Crystal, Space group, Case, Functional, Remark, Stretching force constant between Mg and Ga (the 4 nearest Ga) [eV/Å²], Stretching force constant between Mg and Sb (the 6 nearest Sb) [eV/Å²]
zinc-blende GaSb, F-43m, "interstitial Mg, charge +2", GGA-PBEsol, the host's gap nearly or wholly closes in this functional, 2.1, 1.1